{"formula": "Mo", "sg": "Im-3m, #229", "case": "interstitial chlorine (Cl_{i}), additional low-lying site, Cl in 6-fold Mo coordination, offset by 1.58 Å from the nearest unrelaxed Mo position", "xc": "r2SCAN meta-GGA", "shortest Cl-Mo interatomic distance [Å]": 2.14}